First-principles data

[HSE06 hybrid DFT] TiTaB3 (Cmcm), (001) surface, 9.2 Å film (remark: doubtful: it includes the strain energy of another functional's geometry): surface energy σ = 4.00 J/m^2
[WC] VFe4AlSi2 (R-3m), (11-20) surface, 9.8 Å film (remark: doubtful: it includes the strain energy of another functional's geometry): surface energy σ = 2.90 J/m^2
[r2SCAN meta-GGA] Ba2Al (I4/mmm, No. 139), Pb-on-Al substitution (Pb_Al), 1/9 substitution: substitution energy = -1.25 eV
[GGA-PBEsol] ZrCuGe (P4/nmm, No. 129): average DOS within approximately ±0.2 eV of the Fermi level = 0.397 states/eV per atom, Hill shear modulus = 84.05 GPa, E_Hill = 212.2 GPa, second-order elastic constant C11 = 241.0 GPa, second-order elastic constant C12 = 97.48 GPa, second-order elastic constant C13 = 103.8 GPa